Calculated properties

Calculations on gaseous Cu(OtBu) (name: (tert-butoxo)copper) with CCSD(T)//ωB97X-D3(BJ) (remark: not checked against measurements) yield a vertical ionization energy of 8.39 eV, an adiabatic ionization energy of 8.22 eV, a vertical electron affinity of 1.04 eV, an adiabatic electron affinity of 1.08 eV and an anion vertical detachment energy of 1.22 eV. With CCSD(T)//ωB97X-D3(BJ), we obtain for gaseous Mg(OH)(acac) (name: (acetylacetonato)(hydroxo)magnesium) (remark: not checked against measurements) a vertical ionization energy of 9.03 eV, an adiabatic ionization energy of 8.58 eV, an adiabatic electron affinity of 0.33 eV and an anion vertical detachment energy of 0.59 eV. Calculations on gaseous GeEt2Cl2 (name: dichlorodiethylgermane) with CCSD(T)//ωB97X-D3(BJ) (remark: not checked against measurements) yield a vertical ionization energy of 10.27 eV, an adiabatic ionization energy of 9.57 eV, an adiabatic electron affinity of 0.58 eV and an anion vertical detachment energy of 2.62 eV. With CCSD(T)//ωB97X-D3(BJ), we obtain for gaseous TiCl3(NCO) (name: trichloro(isocyanato)titanium) (remark: not checked against measurements) a vertical ionization energy of 11.40 eV and an adiabatic ionization energy of 10.97 eV. With B2GP-PLYP-D3(BJ)//ωB97X-D3(BJ), we obtain for gaseous SbCl2(OSiMe3) (name: dichloro(trimethylsiloxo)antimony) (remark: not checked against measurements) a vertical ionization energy of 10.19 eV, an adiabatic ionization energy of 9.17 eV, an adiabatic electron affinity of 1.55 eV and an anion vertical detachment energy of 3.18 eV. Calculations on gaseous HfCp(NH2)2 (name: diamido(cyclopentadienyl)hafnium) with CCSD(T)//ωB97X-D3(BJ) (remark: not checked against measurements) yield a vertical ionization energy of 5.80 eV and an adiabatic ionization energy of 5.56 eV. Calculations on gaseous ScCl2(NMe2) (name: dichloro(dimethylamido)scandium) with r2SCAN-D4//ωB97X-D3(BJ) (remark: not checked against measurements) yield a vertical ionization energy of 8.67 eV, an adiabatic ionization energy of 8.04 eV, a vertical electron affinity of 0.91 eV, an adiabatic electron affinity of 1.14 eV and an anion vertical detachment energy of 1.29 eV. Calculations on gaseous Cr(C6H6)(CO)2 (name: (benzene)dicarbonylchromium) with PBE0-D3(BJ)//ωB97X-D3(BJ) (remark: not checked against measurements; a ground state's spin is unsure) yield a vertical ionization energy of 6.63 eV, an adiabatic ionization energy of 6.15 eV, a vertical electron affinity of 0.64 eV and an adiabatic electron affinity of 0.97 eV. With CCSD(T)//ωB97X-D3(BJ), we obtain for gaseous GeMe3(NMe2) (name: (dimethylamino)trimethylgermane) (remark: not checked against measurements) a vertical ionization energy of 7.93 eV and an adiabatic ionization energy of 7.34 eV. With PBE0-D3(BJ)//ωB97X-D3(BJ), we obtain for gaseous MgCp(OSiMe3) (name: (cyclopentadienyl)(trimethylsiloxo)magnesium) (remark: not checked against measurements) a vertical ionization energy of 8.54 eV, an adiabatic ionization energy (the cation is rearranged) of 8.49 eV, an adiabatic electron affinity of 0.26 eV and an anion vertical detachment energy of 1.07 eV. With r2SCAN-D4//ωB97X-D3(BJ), we obtain for gaseous Ti(NMe2)3(OSiH3) (name: tris(dimethylamido)(siloxo)titanium) (remark: not checked against measurements) a vertical ionization energy of 7.32 eV, an adiabatic ionization energy of 6.77 eV, an adiabatic electron affinity of 0.20 eV and an anion vertical detachment energy of 0.81 eV. Calculations on gaseous SbH2(OSiMe3) (name: dihydrido(trimethylsiloxo)antimony) with ωB97M-V//ωB97X-D3(BJ) (remark: not checked against measurements) yield a vertical ionization energy of 9.54 eV, an adiabatic ionization energy (the cation is in loosely held pieces) of 8.29 eV, an adiabatic electron affinity of 0.31 eV and an anion vertical detachment energy of 2.11 eV. Calculations on gaseous YCl2(NMe2) (name: dichloro(dimethylamido)yttrium) with PBE0-D3(BJ)//ωB97X-D3(BJ) (remark: not checked against measurements) yield a vertical ionization energy of 8.42 eV, an adiabatic ionization energy of 7.78 eV, a vertical electron affinity of 0.91 eV, an adiabatic electron affinity of 1.04 eV and an anion vertical detachment energy of 1.23 eV. Calculations on gaseous XeF2 (name: xenon difluoride) with B2GP-PLYP-D3(BJ)//ωB97X-D3(BJ) (remark: not checked against measurements; this method's vertical and adiabatic electronic energies are in an impossible order, so at least one is poor) yield a vertical ionization energy of 12.23 eV and an adiabatic ionization energy of 12.48 eV. Calculations on gaseous Ni(dmae)2 (name: bis(2-dimethylaminoethoxo)nickel) with PBE0-D3(BJ)//ωB97X-D3(BJ) (remark: not checked against measurements) yield a vertical ionization energy of 6.36 eV, an adiabatic ionization energy of 6.14 eV, an adiabatic electron affinity of 0.12 eV and an anion vertical detachment energy of 0.44 eV. With r2SCAN-D4//ωB97X-D3(BJ), we obtain for gaseous IrCp(vtms) (name: (cyclopentadienyl)(vinyltrimethylsilane)iridium) (remark: not checked against measurements) a vertical ionization energy of 6.38 eV, an adiabatic ionization energy of 6.19 eV, an adiabatic electron affinity (the anion is rearranged) of 0.93 eV and an anion vertical detachment energy (the anion is rearranged) of 1.34 eV. Calculations on gaseous BCl2(NC4H8) (name: dichloro(pyrrolidino)borane) with PBE0-D3(BJ)//ωB97X-D3(BJ) yield a vertical ionization energy of 9.08 eV. With ωB97M-V//ωB97X-D3(BJ), we obtain for gaseous Pd(OH)(hfac) (name: (hexafluoroacetylacetonato)(hydroxo)palladium) (remark: not checked against measurements) a vertical ionization energy of 9.51 eV, an adiabatic ionization energy of 9.31 eV, a vertical electron affinity of 2.20 eV, an adiabatic electron affinity of 2.90 eV and an anion vertical detachment energy of 3.56 eV. With CCSD(T)//ωB97X-D3(BJ), we obtain for gaseous CuCp(NH3) (name: ammine(cyclopentadienyl)copper) (remark: not checked against measurements) a vertical ionization energy of 6.96 eV and an adiabatic ionization energy of 6.84 eV. Calculations on gaseous PMe2(SiMe3) (name: dimethyl(trimethylsilyl)phosphine) with ωB97M-V//ωB97X-D3(BJ) (remark: not checked against measurements) yield a vertical ionization energy of 8.02 eV and an adiabatic ionization energy of 7.29 eV. Calculations on gaseous Cr(CO)4(NMe3) (name: tetracarbonyl(trimethylamine)chromium) with PBE0-D3(BJ)//ωB97X-D3(BJ) (remark: not checked against measurements; the double hybrid and the other functionals disagree) yield a vertical ionization energy of 7.20 eV. Calculations on gaseous TeCl(NEt2) (name: chloro(diethylamido)tellurium) with PBE0-D3(BJ)//ωB97X-D3(BJ) (remark: not checked against measurements) yield a vertical ionization energy of 8.00 eV, a vertical electron affinity of 0.26 eV, an adiabatic electron affinity of 1.51 eV and an anion vertical detachment energy of 2.77 eV. Calculations on gaseous WCl5(SH) (name: pentachloro(sulfanyl)tungsten) with CCSD(T)//ωB97X-D3(BJ) (remark: not checked against measurements) yield a vertical ionization energy of 10.04 eV, an adiabatic ionization energy of 9.21 eV, a vertical electron affinity of 3.71 eV, an adiabatic electron affinity of 4.06 eV and an anion vertical detachment energy of 4.21 eV. With B2GP-PLYP-D3(BJ)//ωB97X-D3(BJ), we obtain for gaseous Cu(MeCp)2 (name: bis(methylcyclopentadienyl)copper) (remark: not checked against measurements) a vertical ionization energy of 6.43 eV, a vertical electron affinity of 2.14 eV and an adiabatic electron affinity of 2.57 eV. With B2GP-PLYP-D3(BJ)//ωB97X-D3(BJ), we obtain for gaseous InCl2(hfac) (name: dichloro(hexafluoroacetylacetonato)indium) (remark: not checked against measurements) a vertical ionization energy of 10.66 eV, an adiabatic ionization energy of 9.94 eV, a vertical electron affinity of 1.87 eV, an adiabatic electron affinity of 2.53 eV and an anion vertical detachment energy of 3.06 eV. With ωB97M-V//ωB97X-D3(BJ), we obtain for gaseous Si(OMe)3(acac) (name: (acetylacetonato)trimethoxysilane) (remark: not checked against measurements) a vertical ionization energy of 9.08 eV, an adiabatic ionization energy of 8.06 eV, a vertical electron affinity of 0.15 eV, an adiabatic electron affinity of 0.78 eV and an anion vertical detachment energy of 1.24 eV. Calculations on gaseous Co(CO)(NO)(py) (name: carbonyl(nitrosyl)(pyridine)cobalt) with B2GP-PLYP-D3(BJ)//ωB97X-D3(BJ) (remark: not checked against measurements) yield a vertical ionization energy of 6.57 eV, an adiabatic ionization energy of 5.97 eV, a vertical electron affinity of 0.15 eV, an adiabatic electron affinity of 0.54 eV and an anion vertical detachment energy of 0.71 eV. Calculations on gaseous NbF5(OMe2) (name: (dimethyl ether)pentafluoroniobium) with ωB97M-V//ωB97X-D3(BJ) (remark: not checked against measurements) yield a vertical ionization energy of 11.74 eV, an adiabatic ionization energy (the cation is in loosely held pieces) of 10.41 eV, a vertical electron affinity of 0.64 eV, an adiabatic electron affinity of 1.50 eV and an anion vertical detachment energy of 2.27 eV. Calculations on gaseous SbMe2(OSiMe3) (name: dimethyl(trimethylsiloxo)antimony) with B2GP-PLYP-D3(BJ)//ωB97X-D3(BJ) (remark: not checked against measurements) yield a vertical ionization energy of 8.46 eV and an adiabatic ionization energy of 7.96 eV. Calculations on gaseous Pt(OH)(hfac) (name: (hexafluoroacetylacetonato)(hydroxo)platinum) with r2SCAN-D4//ωB97X-D3(BJ) (remark: not checked against measurements) yield a vertical ionization energy of 8.84 eV, an adiabatic ionization energy of 8.47 eV, a vertical electron affinity of 2.08 eV, an adiabatic electron affinity of 2.53 eV and an anion vertical detachment energy of 3.14 eV. With PBE0-D3(BJ)//ωB97X-D3(BJ), we obtain for gaseous Ga(NH2)(NHtBu)2 (name: amidobis(tert-butylamido)gallium) a vertical ionization energy of 7.62 eV. Calculations on gaseous LaEt3 (name: triethyllanthanum) with CCSD(T)//ωB97X-D3(BJ) (remark: not checked against measurements) yield a vertical ionization energy of 7.45 eV, an adiabatic ionization energy of 6.61 eV, an adiabatic electron affinity of 0.27 eV and an anion vertical detachment energy of 0.63 eV.